Computed values

optB88-vdW//rev-vdW-DF2 predicts that the reaction Ir(C2H4)2(acac)* → Ir(CH3C(O)CC(CH3)O)(C2H4)2* + H* on Ir(111) precovered with 5.0 C2H5 per nm² (1.61 nm² cell, acac: acetylacetonate) (remark: the same calculation in rev-vdW-DF2 missed its lab check on clean surfaces' barriers; the barrier may be far too high, as the top wasn't joined to the reactant; any barrier to entering the layer is left out; no saddle, as the path falls straight to the products) has an apparent activation energy along the proposed path, relative to the reactant in the gas phase of 1.80 eV.
collision-limit rate theory on r2SCAN-D4//ωB97X-D3(BJ) gives the metathesis reaction HfF4 + Ga(CH3)3 → Hf(CH3)F3 + Ga(CH3)2F in the gas phase (remark: not checked against measurements; no saddle was found, and the real rate may be far lower) a log10 of the upper-bound bimolecular rate constant in cm³/(molecule·s) at 100 °C (high-pressure limit) of -19.8, a log10 of the upper-bound bimolecular rate constant in cm³/(molecule·s) at 200 °C (high-pressure limit) of -17.3, a log10 of the upper-bound bimolecular rate constant in cm³/(molecule·s) at 300 °C (high-pressure limit) of -15.7 and a log10 of the upper-bound bimolecular rate constant in cm³/(molecule·s) at 400 °C (high-pressure limit) of -14.6.
RPBE//r2SCAN+rVV10 predicts that the ligand transfer F* + GeCl4 → Cl* + GeFCl3, which hands Cl to a top Zn atom (originally bonded to 5 F) on ZnF2 (110) surface (surface area of 1.65 nm² per cell) (remark: r2SCAN+rVV10 missed its lab check on barriers; a more strongly bound state lies off this path) has an overall barrier height with desorption, max(Ej − Ei) for state j after state i of 0.92 eV.
harmonic transition-state theory on optB88-vdW//rev-vdW-DF2 predicts that CoCl2* dissociation to CoCl* and Cl* on the Al/Co-terminated CoAl(110) surface at a preadsorbed Al coverage of 14.3 nm⁻² (in-plane cell area 0.91 nm²) (remark: the same calculation in rev-vdW-DF2 missed its lab check on clean surfaces' barriers; the surface itself rearranges; an adsorbed state may be short-lived) has a log10 of the backward rate constant in site⁻¹ s⁻¹ at 300 °C and unit coverages of 9.2.
LAK on r2SCAN geometries gives an O atom (bonded to 1 In and 3 Zn; 2.68 Å from the defect) at an O vacancy holding two H (charge +2; as one H on metal and a hydroxyl; the missing O was bonded to 1 In and 3 Zn; nearest metals Zn at 1.9 Å, Zn at 2.0 Å, In at 2.2 Å, Zn at 2.2 Å and Zn at 2.8 Å) in a-InZnO (In:Zn = 1:2) (remark: such values missed their lab check; a learned potential made the glass) a C_Q (e²qQ/h) of ¹⁷O of -2.30 MHz.
HSE06 on r2SCAN geometries gives (100) cleavage of HfO2 (hafnium oxide) in Pca21 (polar orthorhombic structure, axes b < c < a, cut between atomic planes 0.17 Å apart, with O outermost on both sides) (remark: not checked against measurements; may depend on the slab's thickness; not fully relaxed) a relaxed cleavage energy (sum over both faces, 1×1 cell) of 3.10 J/m².
CCSD(T)//ωB97X-D3(BJ) predicts that the gas-phase ion-pair formation e⁻ + Sn(allyl)Cl3 → Sn(allyl)Cl2⁺ (rearranged) + Cl⁻ + e⁻ (remark: not checked against measurements) has a thermochemical threshold Eth(0 K) of 7.34 eV.
optB86b-vdW on r2SCAN geometries gives vacancy-mediated migration of Mn in Mo3Si (trimolybdenum silicide) in Pm-3n (Mo-substitutional, in a pair with V_Mo, rich limits at Δμi = 0 or zero vacancy formation energy, whichever is reached first, without other compounds) (remark: the same calculation in r2SCAN missed its lab check; an upper bound; diffusion in real samples may be far faster) an Ea for diffusion, equilibrium cv, Mo-rich of 4.37 eV and an Ea for diffusion, equilibrium cv, Si-rich of 3.96 eV.
ωB97M-V//ωB97X-D3(BJ) gives the metathesis reaction Ta(CH3)3Cl2 + Zn(C2H5)2 → Ta(C2H5)(CH3)3Cl + Zn(C2H5)Cl in the gas phase (remark: not checked against measurements) a molar reaction enthalpy ΔrH at T = 298 K of 22.1 kJ/mol, a Gibbs free energy of reaction at 100 °C and 1 bar of 16.3 kJ/mol, a Gibbs free energy of reaction at 200 °C and 1 bar of 14.2 kJ/mol, a Gibbs free energy of reaction at 300 °C and 1 bar of 12.1 kJ/mol and a Gibbs free energy of reaction at 400 °C and 1 bar of 9.8 kJ/mol.
ωB97X-D3(BJ) gives the transition state of the gas-phase abstraction Ir(Me-amd)(CO)2 + O → Ir(CH3NC(CH3)NCH2)(CO)2 + OH (triplet path; Me-amd: N,N'-dimethylacetamidinate) a magnitude of the imaginary vibrational frequency of 1910 1/cm, a d(Ir–O) of the additional bond between the reactants of 2.12 Å, a MBO(Ir–O) for the additional bond between reactants 1 and 2 of 0.71, a q_Hirshfeld (first reactant fragment) of 0.34 e and a net spin population (α − β) on the first reactant moiety of 1.21.
HSE predicts that a Mn substitutional on Zr in monoclinic zirconia (charge +2, spin 1/2, about C1 symmetry, nucleus: O with 1 Mn at 2.00 Å and 2 Zr at 2.33 to 2.50 Å, 2.0 Å from the atom with the most spin) (remark: the ground state is unsure; may be spin-contaminated) has a l = 1 component of the spin population in the atom's PAW sphere of -0.766 electrons.
CCSD(T)//ωB97X-D3(BJ) gives the gas-phase oxidative addition of CH3CH2I to IrCl(CO)2 to form Ir(C2H5)ClI(CO)2 (remark: the same calculation in ωB97M-V missed its lab check on activation energies; backside and radical paths weren't searched; its basis overbinds saddles with such heavy atoms, so the barrier is probably too low) a ΔH‡ (298 K, singlet path, vs. separated reactants) of 0.2 kJ/mol.